Computed values

Chevrel phase CaMo6S8, I incorporated on the S sublattice (next to 1 Ca and 3 Mo), 6.25% I doping by PBEsol -> mean density of states in a window of roughly ±0.4 eV centred on E_F 0.485 states/eV per atom
Hf5S3Se5Te2 (space group No. 156), neutral Se interstitial, supercell size: 45 atoms, reference: pure elements by r²SCAN+rVV10 -> defect formation energy 1.7 eV
zirconium titanium silicide Zr2Ti3Si4 (space group No. 14), (010) slab, 10.2 Å slab by HSE06 -> mean density of states in a window of roughly ±0.2 eV centred on E_F 0.519 states/eV per atom
caesium nickel bromide (space group No. 194), (11-20) slab, 14.8 Å slab by LDA -> maximum spin magnetic moment on a single atom 1.339 Bohr magnetons
zirconium titanium platinum silicide ZrTiPt2Si2 (space group No. 26), (010) slab, 14.9 Å slab by rev-vdW-DF2 (remark: doubtful: it includes the strain energy of another functional's geometry) -> surface energy σ 2.5 J/m²
marcasite-type nickel diarsenide, (100) slab, 11.8 Å slab by LDA (remark: doubtful: it includes the strain energy of another functional's geometry) -> surface energy σ 1.6 J/m²
Mn-Ni-Al compound MnNi5Al2 (space group No. 139) by PBEsol -> mean density of states in a window of roughly ±0.4 eV centred on E_F 0.725 states/eV per atom, spin polarisation in the vicinity of the Fermi level 5.73 %, maximum spin magnetic moment on a single atom 3.279 Bohr magnetons
SrHN (space group I4mm) by HSE12 -> calculated energy gap 3.4 eV